First-principles data

With r²SCAN+U, we obtain for Cu2Ce9O20 (I4_1/a, no. 88) (remark: the magnetic order is undecided) a net spin moment of 0.0 μB/atom.

Calculations on spinel Ga2CdO4 (Fd-3m, no. 227) with HSE06 yield a net spin moment of 0.0 μB/atom.

With r²SCAN+rVV10, we obtain for NbBiRbCs4O3 (P2_1/c, no. 14) a net spin moment of 0.0 μB/atom.

With vdW-DF-cx, we obtain for BiAsSe3 (P2_1/c, no. 14) a net spin moment of 0.0 μB/atom.

Calculations on Ba2ScGaSnO3 (P4/nmm) with r2SCAN yield a net spin moment of 0.0 μB/atom.

With r2SCAN, we obtain for BaSi4O9 (Pbcm, no. 57) a net spin moment of 0.0 μB/atom.

Calculations on Re2Mo3C (P4_132, no. 213) with r2SCAN yield a net spin moment of 0.0 μB/atom.

Calculations on Pd12Y2P7 (P-6, no. 174) with r²SCAN+rVV10 yield a net spin moment of 0.0 μB/atom.

Calculations on chalcopyrite GaLiTe2 with r2SCAN yield a net spin moment of 0.0 μB/atom.

With r²SCAN+rVV10, we obtain for ZnSrSb2 (Pnma, no. 62) a net spin moment of 0.0 μB/atom.

With r²SCAN+U, we obtain for MnFeSnSb2P6O24 (R3, no. 146) (remark: the magnetic order is undecided) a net spin moment of 0.3 μB/atom.

Calculations on Sn4Fe4TaHf3 (P-43m, no. 215) with r2SCAN yield a net spin moment of 0.6 μB/atom.

With r2SCAN, we obtain for Sc3Hf2Ge3 (P63/mcm) a net spin moment of 0.0 μB/atom.

Calculations on GaCu2S3 (Fdd2, no. 43) with r2SCAN yield a net spin moment of 0.0 μB/atom.

Calculations on LiNi12In28 (Pm-3m) with r2SCAN yield a net spin moment of 0.0 μB/atom.

With r²SCAN+rVV10, we obtain for SnGe4 (I4_1/a, no. 88) a net spin moment of 0.0 μB/atom.

Calculations on CdCuW4Ta4 (C2/m, no. 12) with r2SCAN yield a net spin moment of 0.0 μB/atom.

Calculations on Zr2LiN3 (C2/m, no. 12) with r2SCAN yield a net spin moment of 0.0 μB/atom.

Calculations on Ta3Sn3In4S20 (P1, no. 1) with r2SCAN yield a net spin moment of 0.0 μB/atom.

Calculations on Cr5O12 (P2_13, no. 198) with r²SCAN+U yield a net spin moment of 0.0 μB/atom.

Calculations on Sn2Sc4N3 (P-3m1, no. 164) with r2SCAN yield a net spin moment of 0.0 μB/atom.

Calculations on Pd2V (Immm, no. 71) with r2SCAN yield a net spin moment of 0.0 μB/atom.

With r2SCAN, we obtain for Zr2MnFeSi2 (Pmc21) (remark: the magnetic order is undecided) a net spin moment of 0.0 μB/atom.

Calculations on Sr3B2N4 (Pm-3m) with r²SCAN+rVV10 yield a net spin moment of 0.0 μB/atom.